Within ωB97X-D3(BJ), gaseous HfH(MeCp)2(CH3) is found to have a permanent electric dipole moment (μ) of 2.00 D.

gaseous Cr(CO)4(OH2) (name: aquatetracarbonylchromium) was studied in ωB97M-V without VV10//ωB97X-D3(BJ), where its magnitude of the dipole moment equals 7.15 D.

gaseous BCl2(hfac) (name: dichloro(hexafluoroacetylacetonato)borane) was studied in ωB97M-V without VV10//ωB97X-D3(BJ), where its magnitude of the dipole moment equals 4.41 D.

Within ωB97X-D3(BJ), gaseous CrO2(N(CH3)2)Cl is found to have a permanent electric dipole moment (μ) of 5.38 D.

gaseous RuH(OC6H5)(C6H6) was studied in ωB97X-D3(BJ), where its permanent electric dipole moment (μ) equals 4.49 D.

Within ωB97X-D3(BJ), gaseous Ru(CH3CH2O)(C2H5)(CO)2 is found to have a permanent electric dipole moment (μ) of 1.35 D.

Within rev-vdW-DF2, gaseous MgC20H36N4P2, the monomer of Mg2(C10H18N2P)4 (C10H18N2P has SMILES CC(C)(C)c1n[n-]c(C(C)(C)C)p1) (from the crystal with space group P21/c, 2 formula units per primitive cell, an ordered model of a disordered crystal) is found to have a net dipole moment of 0.03 D.

Within ωB97M-V without VV10//ωB97X-D3(BJ), gaseous SeMe(OSiMe3) (name: methyl(trimethylsiloxo)selenium) is found to have a magnitude of the dipole moment of 1.46 D.

Within ωB97X-D3(BJ), gaseous RhH2(SH)(CO)3 is found to have a permanent electric dipole moment (μ) of 2.88 D.

gaseous CuO(hfac) (hfac: hexafluoroacetylacetonate) was studied in ωB97X-D3(BJ), where its permanent electric dipole moment (μ) equals 1.32 D.

gaseous SnF(hmds) (name: (bis(trimethylsilyl)amido)fluorotin) was studied in ωB97M-V without VV10//ωB97X-D3(BJ), where its magnitude of the dipole moment equals 2.65 D.

gaseous Ti(OMe)4(SMe2) (name: (dimethyl sulfide)tetramethoxotitanium) was studied in ωB97M-V without VV10//ωB97X-D3(BJ), where its magnitude of the dipole moment equals 1.05 D.

gaseous Sn(C8H16NS2)2(C6H5)2 (C8H16NS2 has SMILES CCCCCCN(C)C(=S)[S-], C6H5 has SMILES [c-]1ccccc1) (from the crystal with space group C2/c, 6 formula units per primitive cell) was studied in rev-vdW-DF2, where its net dipole moment equals 2.59 D, its mean distance between bonded tin and sulfur atoms equals 2.563 Å and its mean distance between bonded tin and carbon atoms equals 2.156 Å.

Within ωB97X-D3(BJ), gaseous W(CH3C(O)O)Cl5 is found to have a permanent electric dipole moment (μ) of 2.62 D.

Within ωB97X-D3(BJ), gaseous RuH(CH3)Cl2(CO)2 (remark: a species has a lower, rearranged form) is found to have a permanent electric dipole moment (μ) of 5.76 D.

Within ωB97X-D3(BJ), gaseous Ru(CH3N(CH3)NH)F4 (remark: spin-contaminated; a ground state's spin is unsure) is found to have a permanent electric dipole moment (μ) of 9.82 D.